| formula | symmetry | theory | remark | result |
|---|---|---|---|---|
| BaCaGaF7 | No. 13 | r2SCAN meta-GGA | - | elastic constant (C44) 22.7 GPa; elastic constant (C55) 22.9 GPa; elastic constant (C66) 37.8 GPa; elastic constant (C15) -4.5 GPa; elastic constant (C25) 6.1 GPa; elastic constant (C35) -3.7 GPa |
| LiAlMo2O8 | P-1 | r2SCAN meta-GGA | - | elastic constant (C11) 175 GPa; elastic constant (C12) 58.5 GPa; elastic constant (C13) 41.1 GPa; elastic constant (C22) 175 GPa; elastic constant (C23) 52.4 GPa; elastic constant (C33) 86.1 GPa |
| Sr2RhAuIn4 | No. 38 | r2SCAN meta-GGA | - | elastic constant (C11) 83.9 GPa; elastic constant (C12) 56.2 GPa; elastic constant (C13) 29.1 GPa; elastic constant (C22) 103 GPa; elastic constant (C23) 40.0 GPa; elastic constant (C33) 63.7 GPa |
| Pt5Zn2Si | No. 55 | r2SCAN meta-GGA | - | elastic constant (C11) 284 GPa; elastic constant (C12) 151 GPa; elastic constant (C13) 188 GPa; elastic constant (C22) 331 GPa; elastic constant (C23) 181 GPa; elastic constant (C33) 313 GPa |
| Mg2NiRuGe2 | No. 72 | r2SCAN meta-GGA | - | elastic constant (C11) 196 GPa; elastic constant (C12) 73.3 GPa; elastic constant (C13) 46.6 GPa; elastic constant (C22) 162 GPa; elastic constant (C23) 79.9 GPa; elastic constant (C33) 156 GPa |
| Zn4MnSe5 | Cm | r2SCAN meta-GGA | - | elastic constant (C11) 109 GPa; elastic constant (C12) 34.7 GPa; elastic constant (C13) 44.1 GPa; elastic constant (C22) 103 GPa; elastic constant (C23) 47.5 GPa; elastic constant (C33) 97.5 GPa |
| La2Mg4PtAg | No. 38 | r2SCAN meta-GGA | - | elastic constant (C44) 25.1 GPa; elastic constant (C55) 28.8 GPa; elastic constant (C66) 47.5 GPa |
| Ni13Pd2 | No. 2 | r2SCAN meta-GGA | - | elastic constant (C24) 7.4 GPa; elastic constant (C25) -2.6 GPa; elastic constant (C26) -2.1 GPa; elastic constant (C34) -16.4 GPa; elastic constant (C35) -4.5 GPa; elastic constant (C36) -2.7 GPa |
| Ba2UO2(PO4)2 | No. 12 | r2SCAN meta-GGA | elastically unstable | elastic constant (C44) 11.2 GPa; elastic constant (C55) 21.5 GPa; elastic constant (C66) 3.6 GPa; elastic constant (C15) -5.3 GPa; elastic constant (C25) -0.3 GPa; elastic constant (C35) -6.4 GPa |
| C6H13NO3 | No. 2 | r2SCAN+rVV10 | - | elastic constant (C11) 26.7 GPa; elastic constant (C12) 9.2 GPa; elastic constant (C13) 8.4 GPa; elastic constant (C22) 11.6 GPa; elastic constant (C23) 9.4 GPa; elastic constant (C33) 18.2 GPa |
| CoMoTeO6 | No. 18 | r2SCAN+U+rVV10 | - | elastic constant (C44) 18.7 GPa; elastic constant (C55) 25.7 GPa; elastic constant (C66) 53.0 GPa |
| ScFe4Ge2 | P42/mnm | r2SCAN meta-GGA | elastically unstable | elastic constant (C11) 93.4 GPa; elastic constant (C12) 133 GPa; elastic constant (C13) 88.2 GPa; elastic constant (C33) 218 GPa; elastic constant (C44) 65.6 GPa; elastic constant (C66) 72.7 GPa |
| SrFe4O8 | P-1 | r2SCAN+U | - | elastic constant (C45) -2.6 GPa; elastic constant (C46) -0.6 GPa; elastic constant (C56) -3.2 GPa |
| CaAgSn | No. 187 | r2SCAN meta-GGA | - | elastic constant (C11) 122 GPa; elastic constant (C12) 49.2 GPa; elastic constant (C13) 26.4 GPa; elastic constant (C33) 61.5 GPa; elastic constant (C44) 32.8 GPa |
| Sr2Zn3In | No. 8 | r2SCAN meta-GGA | - | elastic constant (C11) 56.4 GPa; elastic constant (C12) 24.4 GPa; elastic constant (C13) 19.3 GPa; elastic constant (C22) 90.7 GPa; elastic constant (C23) 25.0 GPa; elastic constant (C33) 64.5 GPa |
| BaGaAlO4 | No. 5 | r2SCAN meta-GGA | - | elastic constant (C44) 50.1 GPa; elastic constant (C55) 47.9 GPa; elastic constant (C66) 31.8 GPa; elastic constant (C15) 15.5 GPa; elastic constant (C25) -2.8 GPa; elastic constant (C35) 6.2 GPa |